With DFT-r2SCAN, we obtain for vacancy-ordered double perovskite rubidium hexabromostannate(IV) (ε_biax = -2.25% in the (001) plane, all other strains zero) an electron effective mass of 0.33 m_e.